Computed values

At the HSE06 level, an O vacancy near the interface of amorphous SiO2 on amorphous InGaZnO4 (1.5 Å into the amorphous SiO2 from interface 2, at a site bonded to 2 Si) (remark: one site in one model; one charge is only metastable; includes a wider rearrangement of the stack; the carrier is trapped on other atoms nearby; a lower state of another sort isn't counted; not converged with the cell's size; this method missed its lab check) shows a transition level above valence band of amorphous InGaZnO4 (+2/0) of 3.88 eV, a transition level below conduction band of amorphous InGaZnO4 (+2/0) of -1.26 eV, a transition level above valence band of amorphous SiO2 (+2/0) of 4.94 eV, a transition level below conduction band of amorphous SiO2 (+2/0) of 2.53 eV, a transition level above valence band of amorphous InGaZnO4 (+1/0) of 2.90 eV and a transition level below conduction band of amorphous InGaZnO4 (+1/0) of -0.27 eV.

At the HISS level, interstitial hydrogen near the interface between amorphous Al2O3 and the underlying amorphous InGaZnO4 (d = 6.5 Å from interface 2 into a-InGaZnO4, bonding: 1 O (q = +1), 2 Zn (q = -1)) (remark: one site in one model; one charge is only metastable; the glass itself may hold the carrier; the same calculation in HSE06 missed its lab check) shows a transition level above valence band of amorphous InGaZnO4 (+1/-1) of 4.23 eV.